{"formula": "ZnInGaTe4", "sg": "I-4, No. 82", "xc": "r2SCAN+rVV10", "bulk modulus K [GPa]": 34}
{"formula": "Bi2(SeO4)(TeO3)2", "sg": "C2/c", "xc": "DFT (r2SCAN)", "electric field gradient Vzz at Se [×10²¹ V/m²]": -1.85, "electric field gradient asymmetry η at the selenium nucleus": 0.16}
{"formula": "YF3", "sg": "P-3c1, No. 165", "xc": "DFT (r2SCAN)", "ab-plane hole mass [m0]": 6.2, "c-axis hole mass mh,c [m0]": 2.5}
{"formula": "BaAgSi", "sg": "P213, No. 198", "xc": "DFT (r2SCAN)", "L*": 75, "CIE a*": -4, "color parameter b*": -1, "CIE 1976 a,b chroma": 4}
{"formula": "Zr5Ni2Al", "sg": "I4/mmm, No. 139", "xc": "DFT (r2SCAN)", "remark": "metallic, and in good metals electrons carry most of the heat", "K/μ": 2.54, "longitudinal speed of sound [km/s]": 5.07, "transverse speed of sound [km/s]": 2.57, "average elastic wave velocity vm [km/s]": 2.88, "Debye temperature [K]": 324, "minimum lattice thermal conductivity κ_min [W/m·K]": 0.81}
{"formula": "La4AlSn8", "sg": "Pmm2", "xc": "DFT (r2SCAN)", "bulk resistivity times mean free path along the axis where the product is largest [×10⁻¹⁶ Ω m²]": 173}
{"formula": "Sr3Rh7P2", "sg": "R-3m", "xc": "DFT (r2SCAN)", "reflectivity (450 nm) [%]": 49, "reflectivity (550 nm) [%]": 52, "reflectivity (633 nm) [%]": 62, "reflectivity (650 nm) [%]": 63}
{"formula": "NiAu4Zn2", "sg": "I4/mmm, No. 139", "xc": "DFT (r2SCAN)", "electronic density of states N(EF) with SO coupling [per eV per atom]": 0.22}
{"formula": "Co2Zn", "sg": "I4/mmm, No. 139", "xc": "DFT (r2SCAN)", "first-neighbor distance r(Co–Co) [Å]": 2.35, "nearest-neighbour Co–Zn distance [Å]": 2.55}
{"formula": "TaTeSe", "sg": "P21/m, No. 11", "xc": "r2SCAN+rVV10", "ħω_p (intraband, unscreened) [eV]": 3.67, "lowest principal unscreened plasma frequency [eV]": 2.02, "energy of the lowest plasmon mode [eV]": 19.60, "solar absorptance at zero transmittance [%]": 55, "VLT (10 nm film) [%]": 60, "spectral extent of optical hyperbolicity [eV]": 0.51}
{"formula": "MnPt5Cu2", "sg": "I4/mmm", "xc": "DFT (r2SCAN)", "ε2^inter(0.5 eV)": 106, "ε2^inter(0.75 eV)": 72, "ε2^inter(1 eV)": 58, "ε2^inter(1.25 eV)": 47, "ε2^inter(1.5 eV)": 35, "ε2^inter(2 eV)": 23}
{"formula": "SrCaAg2Sb2", "sg": "P-3m1, No. 164", "xc": "hybrid DFT (HSE06)", "calculated smallest direct band-gap energy Eg,dir [eV]": 0.94, "calculated band gap including spin-orbit coupling [eV]": 0.08, "calculated minimum vertical band gap in the presence of SOC [eV]": 0.73}
{"formula": "Co4AuGa5", "sg": "P4/mmm, No. 123", "xc": "DFT (r2SCAN)", "net magnetic moment μ [μB per atom]": 0.0}
{"formula": "Na3Tl4AgCl8", "sg": "R-3m, No. 166", "xc": "r2SCAN+rVV10", "calculated Eg [eV]": 2.6}
{"formula": "Mo2Se3S", "sg": "P3m1", "xc": "r2SCAN+rVV10 shifted to the HSE06 gap", "RI (long-wavelength limit)": 3.59, "optical dielectric constant": 12.9, "refractive index at a wavelength of 589 nm": 4.42, "Δn (long-wavelength limit)": 0.768, "optical birefringence at 589 nm": 1.453, "lowest photon energy with direct absorption coefficient α_dir ≥ 1 μm⁻¹ [eV]": 1.87}
{"formula": "Y2Mo4Si3C3", "sg": "C2/c", "xc": "DFT (r2SCAN)", "occupation n_4d per Y atom": 2.2, "occupation n_4d per Mo atom": 5.2, "Mo 4d-band center vs. EF (occupied states) [eV]": -3.39, "occupation n_3p per Si atom": 2.8, "Si 3p-band center vs. EF (occupied states) [eV]": -4.01, "occupation n_2p per C atom": 3.1}